* TlIn5S7 (No. 11): r2SCAN+rVV10 calculated density 5.54 g cm⁻³, decomposition energy ΔE_d (compound minus competing phases) -12 meV atom⁻¹, cohesive energy E_c 3.61 eV/atom
* K3Tl4Te4 (No. 71), wavelength: 555, thickness: 200: PBEsol, for the best-conducting or the mean polarisation (remark: above a zero of ε1 at 0.80 eV that is too damped to count) lowest plasmon energy (best-conducting or mean polarization) 10.14 eV
* GaSi2O6 (No. 2): r2SCAN+rVV10 ΔE_f -2.51 eV/atom
* clinopyroxene SrCoGe2O6: r2SCAN+U phonon mean free path at 50% cumulative lattice thermal conductivity at 300 K (BTE, r2SCAN+U) 34.7 nm, four-phonon contribution to the total scattering rate of heat-carrying phonons at 300 K (BTE, r2SCAN+U) 4.7 %
* NiRhB (No. 62), (112) face, no spin: r²SCAN surface energy per unit area 2.15 J/m2
* HfTi2 (No. 191): r²SCAN ΔE_f -0.02 eV/atom
* hcp V (P63/mmc): r²SCAN ΔE_f 0.27 eV/atom
* Sc5ZrN4 (No. 12): r²SCAN average volume per atom 14.1 Å^3/atom
* Sr3Ga3Ge2TaO14 (P321): DD-RSH-CAM with spin-orbit coupling calculated bandgap 7.15 eV
* KSbB2O6 (No. 9): r²SCAN κ_lat along the a axis at 300 K from the phonon Boltzmann equation in r2SCAN 1.52 W/mK, phonon thermal conductivity along b at 300 K from r²SCAN Boltzmann transport calculations 1.68 W/mK, lattice contribution to the c-axis thermal conductivity at 300 K from Boltzmann transport theory at the r2SCAN level 2.36 W/mK, phonon MFP at 50% of cumulative κ_L at 300 K from the Boltzmann transport equation with r2SCAN 12.6 nm, isotope-pure κ_ph at T = 300 K, averaged over directions (BTE, r2SCAN) 1.94 W/mK, Γ_4ph/Γ_total of heat-carrying phonons at 300 K (r2SCAN, BTE) 35.8 %
* Na3BaGe3 (No. 12): r²SCAN calculated density 3.48 g cm⁻³, decomposition energy ΔE_d (compound minus competing phases) 20 meV atom⁻¹, cohesive energy E_c 2.76 eV/atom, total DOS at the Fermi energy 0.27 per eV per atom
* MnGe (P213): r²SCAN Fermi velocity (RMS average) 2.39 10⁵ m/s, a-axis plasma frequency 2.05 eV, intraband plasma frequency for b-axis polarisation 2.05 eV, intraband plasma frequency for c-axis polarisation 2.05 eV